Calculated properties

CsDy2CuS4 [Cmcm]
functional: r2SCAN meta-GGA
mean atomic volume: 24.2 A^3/atom

YScZnGa [No. 216]
functional: r2SCAN meta-GGA
ħω_p (intraband, unscreened): 3.65 eV
energy of the lowest-lying plasmon: 13.62 eV
interband absorption onset energy: 0.39 eV
solar absorptance at zero transmittance: 46 %
luminous transmittance of a 10 nm thick film: 21 %
mean imaginary part of the interband dielectric function from 800 to 2500 nm: 20

Rb3CuPd2F9 [No. 12]
functional: r²SCAN+U
copper electric field gradient (Vzz): -24.2 ×10²¹ V/m²
(Vxx − Vyy)/Vzz at the Cu site: 0.01
magnitude of e²qQ/h at the Cu site: 129 MHz
highest zero-field quadrupole resonance frequency of the Cu nuclei: 64.4 MHz

Mn3FeP2 [No. 26]
functional: r2SCAN meta-GGA
log-log slope of magnetic moment versus volume: 1.09
modulus of hydrostatic compression: 135 GPa